Task: estimate the DFT-PBEsol result for tetragonal Y2RuMg (space group P4/mmm) (remark: without LO-TO splitting).
Answer: top zone-centre optical mode 199 cm^-1

Q: What does SevenNet-l3i5 (machine-learned potential) give for rhombohedral K2RbScI6 (space group R3) (cell parameters taken from K2RbYI6) (remark: without LO-TO splitting)?
A: The top zone-centre optical mode is 178 cm^-1.